DFT results

Task: estimate the r²SCAN result for the Cl_O–S_O center in β-Ga2O3 [C2/m] (charge +1, on the O site with 3 Ga at 1.84 to 1.94 Å, atom: Cl with 3 Ga at 2.26 to 2.47 Å and 3 O at 2.82 to 2.91 Å, part of the defect).
Answer: net Bader charge on Cl in the ground state -0.64 e

Task: estimate the ωB97X-D3(BJ) result for the gas-phase conversion of SiHF2CH3 to SiHF3 via protonolysis by HF with release of CH4.
Answer: reaction entropy ΔS_r (298 K, 1 bar) -15.2 J/(mol K) and ΔZPE_rxn 4.8 kJ/mol